r2SCAN+SOC gives the (1 0 0) face of LaGa3Al (I4mm, no. 107) (slab thickness = 11.2 Å) a DOS within ~0.2 eV of EF of 0.314 states/eV per atom.
r2SCAN+rVV10 gives the (1 0 0) face of Co3Ni2O8 (C2/m, no. 12) (slab thickness = 8.9 Å) a DOS within ~0.2 eV of EF of 0.380 states/eV per atom, a spin polarization near EF of 52.07 % and a max. atomic spin moment ms of 1.444 μB.
LDA predicts that the (10-11) surface of Co5Ge3 (P63/mcm) (3.7 Å film) has a DOS within ~0.2 eV of EF of 1.366 states/eV per atom, a spin polarization near EF of -59.25 % and a max. atomic spin moment ms of 1.578 μB.
PBEsol gives the (100) surface of SrPd2GaSn (P4/nmm) (4.6 Å film) a DOS within ~0.2 eV of EF of 0.492 states/eV per atom.